Formula & Symmetry & Case & Method & Result & measured \\
\hline
LaPdMnGe$_{2}$ & I$\bar{4}$m2, No. 119 & +1% biaxial strain in the (110) plane & r²SCAN & lowest zone-center optical phonon frequency (negative if imaginary) 70.56 cm⁻¹ & - \\
Pt$_{5}$AlGa & P4/mmm, No. 123 & - & HSE & lowest zone-center optical phonon frequency (negative if imaginary) 64.23 cm⁻¹ & - \\
MgGeAs$_{2}$O$_{8}$ & C2/m, No. 12 & on the lattice of MgGeP2O8 & GGA-PBEsol & lowest zone-center optical phonon frequency (negative if imaginary) 136.7 cm⁻¹; average ε$_{∞}$ 3.604; orientationally averaged refractive index in the long-wavelength limit 1.898 & - \\
GeI$_{2}$ (germanium diiodide) & R$\bar{3}$m, No. 166 & - & rev-vdW-DF2 & lowest zone-center optical phonon frequency (negative if imaginary) 71.00 cm⁻¹; lattice thermal conductivity at 300 K, averaged over x, y and z 1.495 W m-1 K-1; in-plane (⊥ c) lattice thermal conductivity at 300 K 1.970 W m-1 K-1; c-axis component of the lattice thermal conductivity tensor at 300 K 0.546 W m-1 K-1; average κ$_{L}$ at 300 K (isotopically pure) 1.499 W m-1 K-1 & - \\
BaZnGa$_{2}$Al & I$\bar{4}$m2, No. 119 & +2% uniaxial strain along [001], other dimensions held & HSE & lowest zone-center optical phonon frequency (negative if imaginary) 78.45 cm⁻¹ & - \\
cubic calcium metasilicate perovskite & Pm$\bar{3}$m, No. 221 & +2% uniaxial strain along [001], other dimensions held & GGA-PBEsol & lowest zone-center optical phonon frequency (negative if imaginary) 196.2 cm⁻¹; average ε$_{∞}$ 3.846; orientationally averaged refractive index in the long-wavelength limit 1.961; optical anisotropy Δn (n$_{e}$ − n$_{o}$) 0.009 & unstrained CaSiO3 (wollastonite, P-1): refractive index = 1.63 (at 589 nm); unstrained CaSiO3 (wollastonite, triclinic, P-1): size of the birefringence = 0.014 (at 589 nm, natural mineral) \\
TaTi$_{2}$N$_{3}$ & Amm2, No. 38 & - & GGA-PBEsol & lowest zone-center optical phonon frequency (negative if imaginary) 155.2 cm⁻¹; e-ph coupling constant 0.564; mean free path of electrons at 300 K 2.803 nm & - \\
ordered Si$_{0.5}$Sn$_{0.5}$ & P6$_{3}$mc, No. 186 & -1.5% biaxial strain in the (0001) plane & r²SCAN & lowest zone-center optical phonon frequency (negative if imaginary) 37.29 cm⁻¹ & - \\
ScIr$_{2}$NiB & P4/mmm, No. 123 & - & SevenNet-0 (machine-learned potential) & lowest zone-center optical phonon frequency (negative if imaginary) -72.27 cm⁻¹ & - \\
Ga5Al3TeSe7 & P3m1 & -2.25% biaxial strain in the (0001) plane & PET-OMat-S+D3(BJ) (machine-learned potential) & lowest zone-center optical phonon frequency (negative if imaginary) 12.60 cm⁻¹ & - \\
Na$_{2}$MgCl$_{4}$ & Cmmm, No. 65 & - & r²SCAN & lowest zone-center optical phonon frequency (negative if imaginary) 88.89 cm⁻¹; average ε$_{∞}$ 2.390; orientationally averaged refractive index in the long-wavelength limit 1.546 & Na2MgCl4 (Pbam): refractive index = 1.6 (at 589 nm, greatest principal value) \\
wurtzite indium(III) nitride & - & - & vdW-DF2 & lowest zone-center optical phonon frequency (negative if imaginary) 82.77 cm⁻¹ & - \\
In$_{2}$BiSbS$_{2}$ & Cm, No. 8 & -1% uniaxial strain along [010] & SevenNet-0+D3(BJ) (machine-learned potential) & lowest zone-center optical phonon frequency (negative if imaginary) 11.31 cm⁻¹ & - \\
Na$_{2}$GeMoN$_{4}$ & I$\bar{4}$, No. 82 & -0.8% uniaxial strain along [001] & r²SCAN & lowest zone-center optical phonon frequency (negative if imaginary) 126.7 cm⁻¹; average ε$_{∞}$ 5.219; orientationally averaged refractive index in the long-wavelength limit 2.284; optical anisotropy Δn (n$_{e}$ − n$_{o}$) 0.015 & - \\
Zr$_{4}$RuCu & Cmmm, No. 65 & - & GGA-PBEsol & lowest zone-center optical phonon frequency (negative if imaginary) 94.64 cm⁻¹ & - \\
Zr6RuAlC4 & P-6m2 & - & PET-MAD-S 1.6 (machine-learned potential) & lowest zone-center optical phonon frequency (negative if imaginary) 47.96 cm⁻¹ & - \\
monoclinic HfO2 & P21/c & at 4 GPa & r²SCAN & lowest zone-center optical phonon frequency (negative if imaginary) 132.5 cm⁻¹; lattice thermal conductivity at 300 K, averaged over x, y and z 14.78 W m-1 K-1; average κ$_{L}$ at 300 K (isotopically pure) 14.84 W m-1 K-1 & HfO2 (monoclinic, P21/c) at ambient pressure: thermal conductivity = 1.14 W/(m K) \\
Pd$_{4}$PtAg$_{4}$ & I4/mmm, No. 139 & +2% uniaxial strain along [001], other dimensions held & EAM (force field) & lowest zone-center optical phonon frequency (negative if imaginary) 82.51 cm⁻¹ & - \\
CaF2-type nickel disilicide & - & +6.75% shear strain between [110] and [001] & optB88-vdW & lowest zone-center optical phonon frequency (negative if imaginary) 256.9 cm⁻¹ & - \\
SrGe$_{2}$I$_{6}$ & C2/m, No. 12 & - & r²SCAN+rVV10 & lowest zone-center optical phonon frequency (negative if imaginary) 21.71 cm⁻¹ & - \\
alpha-tetraphosphorus pentasulfide & - & - & PET-OMAD-S+D3(BJ) (machine-learned potential) & lowest zone-center optical phonon frequency (negative if imaginary) 34.58 cm⁻¹ & - \\
Nb$_{5}$Sn & Cmmm, No. 65 & - & r²SCAN & lowest zone-center optical phonon frequency (negative if imaginary) 93.04 cm⁻¹ & - \\
YAgF$_{4}$ & P4/mmm, No. 123 & - & WC & lowest zone-center optical phonon frequency (negative if imaginary) 90.61 cm⁻¹ & - \\
ZnBr3 & C2 & - & r²SCAN & lowest zone-center optical phonon frequency (negative if imaginary) 34.83 cm⁻¹; average ε$_{∞}$ 3.525; orientationally averaged refractive index in the long-wavelength limit 1.877 & - \\